DFT results

When AgInBr2 (P-3m1) (+4.5% biaxial strain in the (0001) plane, other dimensions held) is calculated with r²SCAN, the calculated direct band gap is 2.051 eV.
When HfZrTi₂O₈ (I4̄, tetragonal) (ε_biax = +1.5% in the (001) plane) is calculated with MACE-MPA-0 (machine-learned potential), the volume is 11 Å³ per atom.